{"formula": "orthorhombic Ni5GaAl2", "sg": "Cmmm", "case": "(010) slab, spin-unpolarized", "xc": "r2SCAN", "E_surf [J/m2]": 2.14}
{"formula": "tetragonal Bi3O2S3", "sg": "I4/mmm", "case": "(001) slab", "xc": "r2SCAN+rVV10", "E_surf [J/m2]": 0.30}
{"formula": "orthorhombic CsSCN", "sg": "Pnma", "case": "(201) slab", "xc": "r2SCAN+rVV10", "remark": "perhaps lowered by a distortion", "E_surf [J/m2]": 0.25}
{"formula": "orthorhombic YPdZn", "sg": "Pnma", "case": "(100) slab", "xc": "r2SCAN+rVV10", "E_surf [J/m2]": 1.59}
{"formula": "hexagonal ScFe6Sn6", "sg": "P6/mmm", "case": "(10-10) slab", "xc": "r2SCAN", "E_surf [J/m2]": 1.08}
{"formula": "KBaBiWO6", "sg": "F-43m", "case": "(110) surface", "xc": "r2SCAN", "E_surf [J/m2]": 0.63}
{"formula": "TiCuSi", "sg": "Pnma", "case": "(112) surface", "xc": "r2SCAN", "E_surf [J/m2]": 1.99}
{"formula": "cubic Nb6RuPd", "sg": "Pm-3", "case": "(201) slab", "xc": "r2SCAN", "E_surf [J/m2]": 2.63}
{"formula": "cubic GeAs4S8", "sg": "F-43m", "case": "(110) slab", "xc": "r2SCAN+rVV10", "E_surf [J/m2]": 0.26}
{"formula": "tetragonal Ti4MoN4", "sg": "I4/m", "case": "(310) slab", "xc": "r2SCAN", "E_surf [J/m2]": 1.78}
{"formula": "monoclinic Sc7In8AlSe16", "sg": "C2/m", "case": "(110) slab", "xc": "r2SCAN", "E_surf [J/m2]": 0.33}
{"formula": "monoclinic BiInO4", "sg": "P2/c", "case": "(102) slab", "xc": "r2SCAN", "E_surf [J/m2]": 1.02}
{"formula": "monoclinic ordered Cs2Hg0.875Cd0.125IBr3", "sg": "Cm", "case": "(11-1) slab", "xc": "r2SCAN", "E_surf [J/m2]": 0.11}
{"formula": "orthorhombic Nb4V2Si5", "sg": "Ibam", "case": "(010) slab", "xc": "r2SCAN", "E_surf [J/m2]": 2.15}
{"formula": "monoclinic SrCd3O4", "sg": "C2/m", "case": "(201) slab", "xc": "r2SCAN", "E_surf [J/m2]": 0.87}
{"formula": "monoclinic ordered CdSnSb1.5As0.5", "sg": "C2", "case": "(001) slab", "xc": "RPBE", "E_surf [J/m2]": 0.30}